LAK on r2SCAN geometries gives a Zn atom (bonded to 4 O and 1 H; to 3 O without the defect; 1.76 Å from the defect) at an O vacancy holding one H (charge +1; as H on metal; the missing O was bonded to 1 Ga and 2 Zn; nearest metals Zn at 2.1 Å, Ga at 2.2 Å, Zn at 2.5 Å, Zn at 3.3 Å and Ga at 3.8 Å) in low-density a-InGaZnO₄ (ρ = 5.53 g/cm³) (remark: such values missed their lab check; a learned potential made the glass; includes a lasting rearrangement of the glass) an electric quadrupole interaction constant C_Q(⁶⁷Zn) of 29.1 MHz.